Compound, Space group, Case, Theory, Computed minimum direct band gap [eV]
trigonal mercury zinc selenide HgZnSe2, P3m1, at 1 GPa, PBE0, 1.400